crystal & system & theory & remark & S 2p3/2 XPS peak position on a Fermi-referenced binding-energy scale calibrated with one measured line [eV] \\
\hline
Co(0001) (clean surface) & S atom (in F4S; bonded to 4 F) of reacted SF6 (split into F4S (on Co) and 2 × F (on Co)), surface coverage 1.19 nm⁻² & PBEsol ΔSCF on r²SCAN+rVV10 geometries & its lab check passed, but had no case like this; other products may be lower & 167.99 \\
Ru(0001), with a quarter layer of O in hcp hollows (2×2) & S atom (bonded to H and C, and to Ru of the surface; donating an H bond to O) of intact adsorbed PhSH, coverage 0.99 per nm² & RPBE ΔSCF on r²SCAN+rVV10 geometries & its lab check passed, but had no case like this; at best metastable, as a reacted form is lower & 163.55 \\